DFT results

According to DFT-PBEsol, a neutral iron-site vacancy (V_Fe) (8-fold site) in GdFe₅ (P6/mmm) (36 atoms per supercell) has an electronic density of states near the Fermi level (within about 0.4 eV) of 1.071 states/eV per atom, a spin polarization ratio near the Fermi energy of -5.39 %, a net μ_spin per cell of 9.279 μ_B and a maximum spin magnetic moment on a single atom of 7.138 μ_B.
According to PET-OMat-S (machine-learned potential), a neutral antimony-site vacancy (V_Sb) in Ge₂BiSbSe₅ (Cm) (relative to the pure elements, supercell of 36 atoms) has an E_form of 1.33 eV.
According to DFT-r2SCAN, La2Pd3AgP4 (P-4m2) has an electronic density of states near the Fermi level (within about 0.4 eV) of 0.328 states/eV per atom.
At the rev-vdW-DF2 level, Mo₄S₃Te₅ (Cm) shows an average volume per atom of 22.7 Å3/atom.
According to optB88-vdW, the BaAgSbSe₃ (010) surface (P2₁/m) (6.3 Å thin film) (remark: doubtful: it includes the strain energy of another functional's geometry) has a surface energy per unit area of 0.65 J/m^2.
At the BLYP+D3(BJ) level, selenium-site antimony (Sb_Se) in Mg₃ZnSe₄ (P4̄3m) (1-in-16 replacement) shows a net μ_spin per cell of 1 μ_B and a maximum spin magnetic moment on a single atom of 0.536 μ_B.
At the HISS+SOC level, a thin film exposing the (110) face of SrLaAgIn (roughly 8 Å in thickness, outermost In sites occupied by Ga) shows an electronic density of states near the Fermi level (within about 0.2 eV) of 0.579 states/eV per atom.
According to HSE06+D3(BJ), a two-dimensional crystal of Hf₅S₈Se₂ (C2/m) (thickness of 2 layers) has a theoretical smallest valence-to-conduction band gap at the same k-point of 1.879 eV.
At the DFT-HSE06 level, neutral antisite cobalt on the nickel sublattice (Co_Ni) (next to 8 Al, 2 Co and 4 Rh) in Rh₃CoNi₃Al₇ (P1) (28 atoms per supercell) shows an electronic density of states near the Fermi level (within about 0.4 eV) of 0.277 states/eV per atom.
According to DFT-PBEsol, the (10-10) surface of Ba2SrS3 (P-3m1) (7.6 Å film) has a conduction band minimum below the vacuum level of 2.58 eV.
At the DFT-r2SCAN level, hafnium-site zirconium (Zr_Hf) (7-fold site) in Hf₅AgSn₃ (P6₃/mcm) (1-in-20 replacement) shows a substitution energy E_sub of -0.37 eV.
At the DFT (LDA) level, indium-site zinc (Zn_In) (next to 1 As and 3 Sb) in InAlAsSb (R3m) (1-in-8 replacement) (remark: doubtful: the moment doesn't fit the electron count, so bands are partly filled on this k-mesh) shows a net μ_spin per cell of 0.527 μ_B and a maximum spin magnetic moment on a single atom of 0.098 μ_B.